compound & space group & theory & remark & highest Γ-point phonon frequency [cm-1] \\
\hline
Ba2ZrSe2S2 & I4/mmm & r2SCAN+rVV10 & without LO-TO splitting & 352 \\
rhombohedral RhTbSr$_{3}$O$_{6}$ & R$\bar{3}$c, #167 & DFT-r2SCAN & without LO-TO splitting & 578 \\
Ba4P3 & Pbam & r2SCAN+rVV10 & without LO-TO splitting & 400 \\
tetragonal Sn$_{2}$NiFeNb$_{2}$ & I$\bar{4}$2d, #122 & DFT-r2SCAN & without LO-TO splitting & 289 \\
monoclinic Hg$_{2}$O$_{4}$N & P2$_{1}$/c, #14 & r2SCAN+rVV10 & without LO-TO splitting & 1393 \\
Pr4O4Se3 & Amm2 & DFT-r2SCAN & without LO-TO splitting & 498 \\
paracostibite CoSbS & - & DFT-r2SCAN & without LO-TO splitting & 363 \\
tetragonal Hf$_{2}$Mg$_{2}$BaO$_{7}$ & I4/mmm, #139 & DFT-r2SCAN & without LO-TO splitting & 737 \\
monoclinic MoSnSr$_{2}$O$_{6}$ & P2$_{1}$/c, #14 & r2SCAN+U & without LO-TO splitting & 780 \\
Sc2GeSe4 & Fd-3m & r2SCAN+rVV10 & without LO-TO splitting & 286 \\
orthorhombic Ga$_{3}$LaCaO$_{7}$ & Cmm2, #35 & DFT-r2SCAN & has imaginary modes; without LO-TO splitting & 798 \\
tetragonal SnIn$_{2}$MgAs$_{4}$ & I$\bar{4}$2m, #121 & r2SCAN+rVV10 & without LO-TO splitting & 296 \\
AgCuMgF6 & #163 & DFT-r2SCAN & without LO-TO splitting & 473 \\
tetragonal ZrIn$_{2}$Br$_{6}$ & P4/mnc, #128 & r2SCAN+rVV10 & has imaginary modes; without LO-TO splitting & 228 \\
TmPtSb & F-43m & DFT-r2SCAN & without LO-TO splitting & 150 \\
orthorhombic Ba$_{4}$SeS$_{3}$ & Cmmm, #65 & r2SCAN+rVV10 & without LO-TO splitting & 218 \\
cubic RuGaSr$_{2}$O$_{6}$ & Fm$\bar{3}$m, #225 & DFT-r2SCAN & has imaginary modes; without LO-TO splitting & 819 \\
monoclinic In$_{2}$Ag$_{2}$SeS$_{3}$ & C2, #5 & r2SCAN+rVV10 & without LO-TO splitting & 323 \\
monoclinic YAu$_{2}$S$_{4}$O$_{16}$ & C2/m, #12 & DFT-r2SCAN & without LO-TO splitting & 1236 \\
monoclinic AgB$_{2}$PO$_{6}$ & C2/c, #15 & r2SCAN+rVV10 & without LO-TO splitting & 1383 \\
orthorhombic CdMgO$_{2}$ & Pmmn, #59 & DFT-r2SCAN & without LO-TO splitting & 521 \\
monoclinic K$_{3}$CoC$_{6}$N$_{6}$ & - & DFT-r2SCAN & without LO-TO splitting & 2209 \\
rhombohedral Ba$_{7}$PtB$_{6}$O$_{18}$ & R$\bar{3}$, #148 & DFT-r2SCAN & without LO-TO splitting & 1323 \\
double perovskite RuErBa$_{2}$O$_{6}$ & - & DFT-r2SCAN & without LO-TO splitting & 775 \\